First-principles data

## the gas-phase reaction MoMeF5 → MoF5 + Me
ωB97M-V//PBE0-D3(BJ) results
bond dissociation enthalpy at 298 K: 101.5 kJ/mol
Gibbs energy of reaction at 298 K and 1 bar: 48 kJ/mol
Gibbs energy of reaction at 500 K and 1 bar: 13 kJ/mol
Gibbs energy of reaction at 700 K and 1 bar: -22 kJ/mol